Computed values

CsLuS2 (cesium lutetium sulfide) (No. 194) was studied in r2SCAN, where its volume per atom equals 27.8 A^3/atom.